{"compound": "BaBi₂O₆", "space_group": "P3̄1m", "method": "DFT-HSE06", "theoretical band gap E_g [eV]": 2.9, "observed": "optical gap 1.93 eV (diffuse reflectance)"}
{"compound": "In₃Se", "space_group": "R3̄m", "method": "r2SCAN+rVV10", "theoretical band gap E_g [eV]": 0.0}
{"compound": "Sc₄SiN₃", "space_group": "C2/m", "method": "DFT-HSE06", "theoretical band gap E_g [eV]": 0.0}
{"compound": "Al2GeTe", "space_group": "I-42d", "method": "GW (G0W0 from r2SCAN)", "theoretical band gap E_g [eV]": 1.9}
{"compound": "KNbWO₆", "space_group": "Ima2", "method": "G0W0 with spin-orbit coupling", "theoretical band gap E_g [eV]": 4.8}
{"compound": "Ag₂MgSiSe₄", "space_group": "I4̄", "method": "DD-r2SCANH with spin-orbit coupling", "theoretical band gap E_g [eV]": 2.6}
{"compound": "BaGeSe₃", "space_group": "Cmce", "method": "GW (G0W0 from HSE06)", "theoretical band gap E_g [eV]": 2.3}
{"compound": "Mg2VO3", "space_group": "P-3m1", "method": "r2SCAN+U+rVV10", "theoretical band gap E_g [eV]": 2.5}